Calculations on one impact of a neutral 5 eV Cl atom on adsorbate-free Ru(0001) (incidence along the surface normal, impact parameter 0.77 Å with respect to first-layer Ru and 1.30 Å with respect to Ru at 2.0 Å depth, surface temperature 0 K, depth counted downward from the top host atom) with r2SCAN molecular dynamics (remark: the total energy wasn't well conserved; one trajectory, not a mean) yield a kinetic energy of the substrate at t = 61 fs of 1.45 eV, a kinetic energy of the substrate at t = 73.5 fs of 1.52 eV, a kinetic energy of the substrate at t = 131.1 fs of 2.11 eV, a kinetic energy of the substrate at t = 190.3 fs of 1.92 eV, a kinetic energy of the substrate at t = 238.2 fs of 3.40 eV and a kinetic energy of the substrate at t = 369 fs of 2.35 eV.
With HSE06, we obtain for the C_O-Sn_In complex in bixbyite indium oxide in Ia-3 (0 charge state, spin-1/2, at the In site with 6 O neighbors at an average distance of 2.18 Å, near-C1 symmetry) a combined contribution of all carbon atoms to the net spin magnetisation of 0.71 electrons, a combined contribution of all indium atoms to the net spin magnetisation of 0.07 electrons, a combined contribution of all oxygen atoms to the net spin magnetisation of 0.22 electrons and a combined contribution of all tin atoms to the net spin magnetisation of 0.00 electrons.
With r2SCAN, we obtain for the Hf_La-Hf_La complex in hexagonal lanthanum oxide (charge state 0, at the O site coordinated by 4 La at 2.37–2.45 Å) (remark: such values missed their lab check) an initial-state chemical shift of the oxygen 1s binding energy for one atom 1.3 Å from the centre of the defect, referenced to the perfect lattice of -0.04 eV, an initial-state chemical shift of the oxygen 1s binding energy for one atom 1.6 Å from the centre of the defect, referenced to the perfect lattice of 0.34 eV, an O 1s binding-energy shift from the defect-free crystal in the initial-state approximation (average of 2 atoms 2.7 Å from the defect center) of 0.21 eV, an O 1s binding-energy shift from the defect-free crystal in the initial-state approximation (average of 2 atoms 3.1 Å from the defect center) of 0.29 eV, an O 1s binding-energy shift from the defect-free crystal in the initial-state approximation (average of 2 atoms 3.6 Å from the defect center) of -0.34 eV and an O 1s binding-energy shift from the defect-free crystal in the initial-state approximation (average of 2 atoms 3.8 Å from the defect center) of 0.32 eV.
With r2SCAN on HSE06 geometries, we obtain for the Li_Ga-H_i complex in wurtzite gallium nitride (charge +1, spin 1, about Cs symmetry, nucleus: N with 4 Ga at 1.94 to 1.96 Å, 3.0 Å from the atom with the most spin, mean of 2 alike) (remark: in a test radical the isotropic part was over 25% off the all-electron value) a ¹⁴N Fermi contact hyperfine constant of 2.30 MHz and a nitrogen-14 anisotropic hyperfine parameter (A∥ − a)/2 of 1.84 MHz.
With G0W0@ωB97X-D3(BJ)//ωB97X-D3(BJ), we obtain for gaseous CuF(hfac) (name: fluoro(hexafluoroacetylacetonato)copper) (remark: not checked against measurements) an ionization energy of occupied level 25, counted from the highest, degenerate levels grouped of 16.9 eV, an ionization energy of occupied level 26, counted from the highest, degenerate levels grouped of 17.4 eV, an ionization energy of occupied level 27, counted from the highest, degenerate levels grouped of 17.4 eV, an ionization energy of occupied level 28, counted from the highest, degenerate levels grouped of 17.4 eV, an ionization energy of occupied level 29, counted from the highest, degenerate levels grouped of 17.5 eV and an ionization energy of occupied level 30, counted from the highest, degenerate levels grouped of 18.3 eV.
Calculations on the band of the antisymmetric C-H stretch of CH2 bonded to C and Ir (one mode per cell) at the reacting site after the step ZnEt* → Zn* + Et* (earlier: ZnEt2 dissociates at its bond to Et) on bare iridium (111) substrate (simulation cell of 1.0 nm²) with PBEsol (remark: not checked against measurements; the product may have lower forms) yield a per-cell infrared absorption intensity for light polarized normal to the surface of 0.0 km/mol.
With r2SCAN, we obtain for an isolated Si adatom on C11b-phase WSi2(103) with Si/W termination (unreconstructed surface) (remark: not checked against measurements; this ideal face wouldn't be stable in equilibrium; may not be converged with the cell's size) an effective formation energy E_f,eff at T = 300 °C, referenced to the stoichiometric bulk of -0.38 eV.
With rev-vdW-DF2, we obtain for CH3OH on N(CH3)2-precovered Mo(321) (3.6 N(CH3)2/nm²) (A = 1.11 nm²) a net Bader charge of the adsorbate of -0.12 e, an adsorption-induced work function change of -0.11 eV and a highest harmonic wavenumber of the adsorbate of 3214 1/cm.
Calculations on the C_O-Mg_Al complex in sapphire (alumina) (charge 0, spin 1/2, about C1 symmetry, nucleus: Mg with 5 O at 1.94 to 2.17 Å, part of the defect, 2.44 Å from the atom with the most spin) with HSE06 (remark: the isotropic part lacks core polarization) yield an A_iso(²⁵Mg) of -1.93 MHz and an axial component b of the ²⁵Mg hyperfine tensor (A_∥ = A_iso + 2b) of -0.96 MHz.
Calculations on an In atom (bonded to 6 O; 3.01 Å from the defect) at an O vacancy holding two H (charge +2; as one H on metal and a hydroxyl; the missing O was bonded to 2 In and 2 Ga; nearest metals Ga at 1.8 Å, In at 2.4 Å, Ga at 2.4 Å, In at 2.4 Å and Ga at 3.4 Å) in non-crystalline In-Ga oxide of metal composition In:Ga = 3:1 with LAK on r2SCAN geometries (remark: such values missed their lab check, which had only other elements; a learned potential made the glass; the sign means little, as η is near 1) yield a C_Q (e²qQ/h) of ¹¹⁵In of 337 MHz.
Calculations on the decomposition of surface-bound CH3OH to surface-bound CH2OH and H on Rh(211) with 2.8 coadsorbed CH2CHCH2 per nm² (A = 1.07 nm²) with RPBE//rev-vdW-DF2 (remark: the reactant is unbound in this method, so this means little) yield a forward barrier E_a,fwd, referenced to the adsorbed reactant of 0.95 eV.
With RPBE//rev-vdW-DF2, we obtain for the reaction Ni(EtCp)2(g) + 7 N2H4(g) → Ni(s) + 14 HCN(g) + 16 H2(g) (remark: this method missed its lab check, putting depositions too far uphill) an E_elec(products) − E_elec(reactants) of 13.71 eV, a ΔG_rxn (200 °C, each gas at 1 bar) of -5.34 eV, a ΔG_rxn (300 °C, each gas at 1 bar) of -8.39 eV and a ΔG_rxn (400 °C, each gas at 1 bar) of -11.49 eV.